Computed values

The initial uptake of bis(ethylcyclopentadienyl)ruthenium after the inhibitor acetylacetone (enol) (100 Pa; a full layer wherever it stays) on wurtzite CoO(0001) with 5.7 bridging OH per nm² (a model of cobalt's native oxide) versus methylated amorphous SiO2 (a model of SiOCH), with 2.8 Si-CH3 and 1.4 OH per nm² (precursor partial pressure 10 Pa) was studied in transition-state theory on optB88-vdW//r2SCAN+rVV10 (no better than guessing on published processes) (remark: r2SCAN+rVV10 missed its lab check on sticking probabilities; first steps on ideal surfaces, not a film's selectivity; one patch of a glass that a learned potential made; the limits are for a further step that takes 1 s or no time; the slab may have a lower form; this approach missed its lab check on selectivity; this method nearly closes the oxide's gap; uptake on SiOCH may be too high; uptake on oxidised Co is rough), where its lower limit of log10 of the uptake rate on oxidised Co over that on SiOCH (150 °C) equals -15.6 and its upper limit of log10 of the uptake rate on oxidised Co over that on SiOCH (150 °C) equals -11.9.